* AgTiCd4Li4 (space group P4/m): DFT (LDA) N(E) within ~0.4 eV of EF 0.573 states/eV per atom
* Li4RbK3Te4 (space group I4mm): DFT-PBEsol GH 12.06 GPa, VRH-averaged elastic modulus E 30.28 GPa, maximum zone-centre vibrational frequency of the computational cell 330.7 cm^-1, formation energy referenced to the P4/nmm phases of RbLiTe and KLiTe 2.050 meV/atom, isotropic Poisson ratio (VRH) 0.255, isotropic aggregate VP 3.258 km/s
* InTiHf3 (010) (space group Cmcm), 11.3 Å thin film: DFT-r2SCAN surface energy 1.44 J/m^2
* Li2MgRuO4 (space group P2/m): DFT-r2SCAN cell length a 5.047 angstrom, lattice parameter b 3.040 angstrom, c-axis lattice parameter 5.076 angstrom
* FeLiCl4 (100) (space group I-4), 5.6 Å thin film: DFT-HSE06 magnetic moment 0.83 μ_B/atom
* CuAg5 (010) (space group Cm), 5.6 Å thin film: DFT-r2SCAN vacuum work function 4.13 eV
* WC-type MoC, Au_Mo, 1 out of 18: DFT-HSE06 N(E) within ~0.4 eV of EF 0.200 states/eV per atom
* InCo (space group P6/mmm): PET-OMat-S (machine-learned potential) volume per atom 17.6 Å^3/atom
* RhRu (10-11) (space group P-3m1), 9.0 Å thin film: DFT-r2SCAN average nearest-neighbor distance 2.557 angstrom, slab thickness d between the centres of the outermost atoms 8.613 angstrom, shortest interatomic contact 2.484 angstrom
* ZnCrZr2 (110) (space group P4/mmm), 4.6 Å thin film: DFT-r2SCAN magnetic moment 0.46 μ_B/atom
* Ti3Te4 (110) (space group C2/m), 7.1 Å thin film: r2SCAN+SOC ionization potential (IP) 4.61 eV
* AgAuZr2 (110) (space group P4mm), 4.9 Å thin film: r2SCAN+SOC vacuum work function 4.07 eV